DFT-r2SCAN gives a regular Si atom (as a self-trapping site) near the interface of amorphous SiO2 on amorphous InGaZnO4 (0.4 Å into the amorphous SiO2 from interface 2, at a site bonded to 4 O, Fermi level at the VBM of amorphous InGaZnO4) (remark: one site in one model; not checked against measurements) a formation energy from the neutral site as built, charge 0 of 0.00 eV.
DFT-HSE06 gives a regular Si atom (as a self-trapping site) near the interface of HfO2/nitrided SiO2 on Si(001) (1.1 Å into the amorphous SiO2 from interface 3, the second interface of SiO2 with HfO2, at a site bonded to 2 N + 2 O, Fermi level at the VBM of Si) (remark: one site in one model; not checked against measurements) a formation energy from the neutral site as built, charge 0 of 0.00 eV.
DFT-HSE06 predicts that a regular O atom (as a self-trapping site) near the interface of amorphous HfO2 on amorphous In3GaZn2O8 (1.3 Å into the amorphous In3GaZn2O8 from interface 1, at a site bonded to 1 Hf + 2 In, Fermi level at the VBM of amorphous In3GaZn2O8) (remark: one site in one model; not checked against measurements) has a formation energy from the neutral site as built, charge +2 of -0.34 eV, a formation energy from the neutral site as built, charge +1 of 0.07 eV and a formation energy from the neutral site as built, charge 0 of 0.00 eV.
DFT-r2SCAN gives a regular Ge–Si bond in the interfacial region of SiO2 on Ge(001) (0.2 Å into the amorphous SiO2 from interface 2, at a site bonded to 2 Ge + 1 O + 1 Si, Fermi level at the VBM of Ge) (remark: one site in one model; includes a wider rearrangement of the stack; the defect moves or rebonds away from this site; not checked against measurements) a formation energy from the neutral site as built, charge +1 of 0.33 eV.